First-principles data

Task: estimate the GGA-PBE result for the (100) surface of orthorhombic NiGe in Pnma (5.3 Å film) (remark: doubtful: it includes the strain energy of another functional's geometry).
Answer: surface energy per unit area 1.48 J/m2